C17H22B10 (P-1), at 1 GPa by rVV10 (remark: doubtful) -> electron band mass 3.87 mₑ
Zn3Hg3Se5Te (C2/m), on the lattice of Zn3Sn3Se5Te by LDA -> density of states N(E) averaged over approximately EF ± 0.4 eV 0.289 states/eV per atom
YSF (P4/nmm, tetragonal), at the lattice parameters of NdSF by r²SCAN -> strong-absorption edge at α = 10 × 10⁴ cm⁻¹ 3.861 eV, optical reflectivity at a wavelength of 589 nm 18.27 %, 589 nm refractive index 2.493, imaginary part of the refractive index at 589 nm 0.006, 193 nm refractive index 1.855, imaginary part of the refractive index at 193 nm 2.215
WInOBr₄ (C2/m, monoclinic), (100) in-plane biaxial strain of -4.5%, no out-of-plane cell relaxation by r2SCAN+rVV10 -> density of states N(E) averaged over approximately EF ± 0.2 eV 0.752 states/eV per atom